crystal, space group, theory, result
La₄O₄BrCl₃, No. 99, DFT-r2SCAN, principal EFG component V_zz at the Br site -0.70 ×10²¹ V/m²; bromine electric field gradient (EFG) asymmetry parameter 0.00; absolute value of eQV_zz/h at the bromine nucleus 5.26 MHz; highest Br NQR frequency 2.63 MHz
Rb₄Ac₃NpTe₈, No. 166, r2SCAN+rVV10, electron occupation of the 4p subshell per rubidium atom 6.0; barycentre of the filled part of the Rb 4p band referenced to the valence band edge E_v -11.22 eV; electron occupation of the 6d subshell per actinium atom 1.8; electron occupation of the 5f subshell per actinium atom 0.4; barycentre of the filled part of the Ac 5f band referenced to the valence band edge E_v -2.45 eV; electron occupation of the 6d subshell per neptunium atom 1.9